1. CuCaSeF [P4/nmm, tetragonal]: DFT-r2SCAN cell volume per atom 16 Å³/atom
2. AlKTe<sub>2</sub> [I4/mcm, tetragonal]: DFT-HSE06 theoretical min. direct gap 2.54 eV, theoretical electronic band gap E<sub>g</sub> with SOC included 2.26 eV, theoretical smallest same-k valence-to-conduction gap with SOC 2.53 eV
3. AlIn<sub>2</sub>P<sub>3</sub> [I-4m2, tetragonal]: DFT-r2SCAN r2SCAN band gap without spin-orbit coupling 1.77 eV
4. manganese tantalate [P-31m, trigonal]: r²SCAN+U ⟨V<sub>Bader</sub>⟩(Mn) 10.6 Å3, ⟨V<sub>Bader</sub>⟩(Ta) 9.0 Å3, ⟨V<sub>Bader</sub>⟩(O) 13.4 Å3
5. MgZrCu3 [Cmcm]: DFT-r2SCAN Drude plasma energy ħΩ_p 4.28 eV, rms electron group velocity at E<sub>F</sub> 4.46 ×10⁵ m/s, ρλ 13.0 ×10⁻¹⁶ Ω m², minimum plasma frequency 3.69 eV, maximum Drude plasma frequency 5.09 eV, resistivity × MFP along the best axis 9.47 ×10⁻¹⁶ Ω m²
6. ReErSr<sub>2</sub>O<sub>6</sub> [Fm-3m, cubic]: DFT-HSE06 (remark: 4f levels left out) theoretical band gap E<sub>g</sub> 0.2 eV
7. Cs2NaPbP2 [Ibam]: r²SCAN+rVV10 D(E<sub>F</sub>) with spin-orbit interaction 0.28 per eV per atom
8. Sr3BiRhO6 [R-3c]: r²SCAN + SOC hole-band spin splitting 0.00 meV, valence-band spin-splitting coefficient α 0.00 eV Å, conduction-electron spin splitting 0.00 meV, spin-splitting parameter α of the conduction band 0.00 eV Å